Task: estimate the PW6B95-D3(BJ)//ωB97X-D3(BJ) result for the gas-phase silylation reaction PtCl2(CO)2 + SiH4 → Pt(SiH3)Cl(CO)2 + HCl (remark: not checked against measurements).
Answer: heat of reaction ΔH at 298 K -22.1 kJ/mol

Q: What does PBE0-D3(BJ) give for the gas-phase reaction B(OtBu)3 + NH3 → B(NH2)(OtBu)2 + tBuOH (remark: not checked against measurements)?
A: The heat of reaction at 298 K (ΔH, negative if exothermic) is 34.9 kJ/mol and the entropy of reaction, ΔS_rxn (T = 298 K, P = 1 bar) is 51 J/(mol K).

Q: What does PBE0-D3(BJ)//ωB97X-D3(BJ) give for the gas-phase abstraction Ru(C6H6)(chd) + H → Ru(cyclo[CH2CHCHCHCHCH])(C6H6) + H2 (chd: 1,3-cyclohexadiene) (remark: the same calculation in ωB97M-V missed its lab check on transition metals' reaction enthalpies)?
A: The heat of reaction ΔH at 298 K is -67.6 kJ/mol.

Q: What does ωB97M-V//PBE0-D3(BJ) give for the gas-phase reaction SnH3(OiPr) → SnH3(OH) + propene (remark: not checked against measurements)?
A: The heat of reaction at 298 K (ΔH, negative if exothermic) is 59.3 kJ/mol, the Gibbs free energy of reaction at 298 K and 1 bar is 8 kJ/mol, the Gibbs free energy of reaction at 500 K and 1 bar is -28 kJ/mol and the Gibbs free energy of reaction at 700 K and 1 bar is -64 kJ/mol.

Q: What does ωB97M(2)//PBE0-D3(BJ) give for the gas-phase reaction Si(iBu)Cl3 → SiHCl3 + Me2C=CH2 (remark: not checked against measurements)?
A: The heat of reaction at 298 K (ΔH, negative if exothermic) is 128.3 kJ/mol.

Task: estimate the PBE0-D3(BJ) result for the gas-phase reaction AlH2(iPr-amd) → AlH2(CH3) + CH3CH(CH3)NC(CH3)NCHCH3 (iPr-amd: N,N'-diisopropylacetamidinate) (remark: the same calculation in ωB97M-V missed its lab check).
Answer: ΔH_rxn at 298 K 281.7 kJ/mol and ΔS_reaction (T = 298 K, P = 1 bar) 210 J/(mol K)

Q: What does CCSD(T)//ωB97X-D3(BJ) give for the gas-phase abstraction MoO2F2 + H → MoO2F + HF (remark: the same calculation in ωB97M-V missed its lab check on transition metals' reaction enthalpies)?
A: The heat of reaction ΔH at 298 K is -25.7 kJ/mol.

Q: What does r2SCAN-D4//PBE0-D3(BJ) give for the gas-phase reaction Ni(CH2CHCH2)Cp → NiCp + CH2CHCH2 (remark: not checked against measurements)?
A: The ΔH_rxn at 298 K is 343.9 kJ/mol.

Q: What does r2SCAN-D4//ωB97X-D3(BJ) give for the gas-phase reaction WCl5 + HOSiH2OSiH2OH → W(OSiH2OSiH2OH)Cl4 + HCl (second reactant: a molecular model of a pair of neighbouring silanols; surface modeled: silica) (remark: not checked against measurements; the new group bends back onto the metal, which a surface may not allow; strong spin-orbit coupling is left out)?
A: The heat of reaction ΔH at 298 K is -77.3 kJ/mol.

Q: What does ωB97M(2)//PBE0-D3(BJ) give for the gas-phase reaction HBr → Br + H (remark: not checked against measurements)?
A: The ΔH_rxn at 298 K is 360.5 kJ/mol.

Task: estimate the r2SCAN-D4//PBE0-D3(BJ) result for the gas-phase reaction CH3F → CH3 + F (remark: not checked against measurements).
Answer: ΔH_rxn at 298 K 441.7 kJ/mol

Task: estimate the CCSD(T)//PBE0-D3(BJ) result for the gas-phase reaction Zr(NEt2)(OMe)3 → Zr(NHEt)(OMe)3 + C2H4 (remark: not checked against measurements).
Answer: heat of reaction at 298 K (ΔH, negative if exothermic) 77.4 kJ/mol

Q: What does PW6B95-D3(BJ)//ωB97X-D3(BJ) give for the gas-phase reaction Hf(CH3O)(MeCp)2(CH3) + cyclo[NHSiH2NHSiH2] → Hf(cyclo[NSiH2NHSiH2])(MeCp)2(CH3) + CH3OH (second reactant: a molecular model of a silazane ring of two Si; surface modeled: silicon nitride) (remark: not checked against measurements; a structure keeps a stray imaginary mode)?
A: The heat of reaction ΔH at 298 K is 28.8 kJ/mol.

Task: estimate the optB88-vdW//PBE0-D3(BJ) result for the gas-phase reaction Mo(acac)3 → Mo(acac)2 + acac (acac: acetylacetonate) (remark: not checked against measurements).
Answer: ΔH_rxn at 298 K 418.2 kJ/mol

Task: estimate the PBE0-D3(BJ)//ωB97X-D3(BJ) result for the gas-phase reaction Ru(cyclo[CHCHCHCHN])(EtCp) + Si(NH2)4 → Ru(EtCp)(NH2) + Si(NH2)3(cyclo[NCHCHCHCH]) (second reactant: a molecular model of an amino group; surface modeled: silicon nitride) (remark: not checked against measurements).
Answer: heat of reaction ΔH at 298 K 188.4 kJ/mol

Q: What does ωB97M(2)//PBE0-D3(BJ) give for the gas-phase reaction CH3CH2I → C2H5 + I?
A: The ΔH_rxn at 298 K is 234.1 kJ/mol.

Task: estimate the PW6B95-D3(BJ)//ωB97X-D3(BJ) result for the gas-phase reaction Hf(CH3)2Cp2 + SiH3OH → Hf(OSiH3)(CH3)Cp2 + CH4 (second reactant: a molecular model of a lone silanol, in its smallest model; surface modeled: silica) (remark: not checked against measurements).
Answer: heat of reaction ΔH at 298 K -197.9 kJ/mol

Q: What does ωB97M-V//PBE0-D3(BJ) give for the gas-phase reaction Fe(iPr-amd)3 + H2O → Fe(OH)(iPr-amd)2 + HiPr-amd (iPr-amd: N,N'-diisopropylacetamidinato) (remark: not checked against measurements; a ground state's spin is unsure)?
A: The heat of reaction at 298 K (ΔH, negative if exothermic) is 22.5 kJ/mol, the Gibbs free energy of reaction at 298 K and 1 bar is -5 kJ/mol, the Gibbs free energy of reaction at 500 K and 1 bar is -23 kJ/mol and the Gibbs free energy of reaction at 700 K and 1 bar is -41 kJ/mol.

Q: What does CCSD(T)//PBE0-D3(BJ) give for the gas-phase reaction Zr(NEtMe)(OMe)3 → Zr(NHMe)(OMe)3 + C2H4 (remark: not checked against measurements)?
A: The heat of reaction at 298 K (ΔH, negative if exothermic) is 83.8 kJ/mol.

Q: What does r2SCAN-D4//ωB97X-D3(BJ) give for the gas-phase protolysis Ti(N(CH3)2)4 + HCOOH → Ti(N(CH3)2)3(HCOO) + HN(CH3)2 (remark: the same calculation in ωB97M-V missed its lab check on transition metals' reaction enthalpies)?
A: The heat of reaction ΔH at 298 K is -85.9 kJ/mol.

Q: What does optB88-vdW//PBE0-D3(BJ) give for the gas-phase reaction Al(C2H5)2(EtCp) → Al(EtCp) + CH3CH2CH2CH3 (remark: not checked against measurements)?
A: The ΔH_rxn at 298 K is 14.5 kJ/mol.

Q: What does ωB97M-V//ωB97X-D3(BJ) give for the gas-phase ligand exchange GaF3 + Al(CH3)2Cl → GaClF2 + Al(CH3)2F (remark: not checked against measurements)?
A: The heat of reaction ΔH at 298 K is -57.8 kJ/mol, the reaction Gibbs energy ΔrG at 100 °C and 1 bar is -62.0 kJ/mol, the reaction Gibbs energy ΔrG at 200 °C and 1 bar is -63.1 kJ/mol, the reaction Gibbs energy ΔrG at 300 °C and 1 bar is -64.2 kJ/mol and the reaction Gibbs energy ΔrG at 400 °C and 1 bar is -65.4 kJ/mol.

Task: estimate the PBE0-D3(BJ) result for the gas-phase reaction IrCp(CO)2 + H2 → IrH(CO)2 + CpH (remark: not checked against measurements).
Answer: heat of reaction at 298 K (ΔH, negative if exothermic) 204.2 kJ/mol and entropy of reaction, ΔS_rxn (T = 298 K, P = 1 bar) 67 J/(mol K)

Q: What does PBE0-D3(BJ) give for the gas-phase reaction SiH3OCH3 → SiH2OCH3 + H (remark: not checked against measurements)?
A: The ΔH_rxn at 298 K is 366.0 kJ/mol and the ΔS_reaction (T = 298 K, P = 1 bar) is 123 J/(mol K).